When Cd3TeS2 (Fdd2) is calculated with HSE06, the net magnetic moment is 0.00 μB per atom.
We ran r²SCAN+rVV10 on Ir₃ScB (Pm3̄m) and found that its net magnetic moment is 0.00 μB per atom.
When Cu₃Pt₄Sb (I4/mmm) is calculated with r²SCAN, the net magnetic moment is 0.00 μB per atom.
We ran r²SCAN+rVV10 on weberite-type TaY₃O₇ (C222₁) and found that its net magnetic moment is 0.00 μB per atom.
When GdSI (Pmmn) is calculated with r²SCAN+rVV10, the net magnetic moment is 0.00 μB per atom.
When Ti₇Zn₁₆PbO₃₂ (C2/m) is calculated with r²SCANh, the net magnetic moment is 0.00 μB per atom.
We ran HSE06 on CdAg₂SiS₄ (Pc) and found that its net magnetic moment is 0.00 μB per atom.
We ran r²SCAN on Nb₃ScN₄ (Pm3̄m) and found that its net magnetic moment is 0.00 μB per atom.
When InSiS₃ (R3̄) is calculated with HSE06, the net magnetic moment is 0.00 μB per atom.
We ran r²SCAN on Ag₂BaO₂ (I4₁/amd) and found that its net magnetic moment is 0.00 μB per atom.
When Mo₂FeTlO₈ (Pnma) is calculated with r²SCAN+U+rVV10, the net magnetic moment is 0.00 μB per atom.
When AlSc₃Si₂ (Cmcm) is calculated with r²SCAN, the net magnetic moment is 0.00 μB per atom.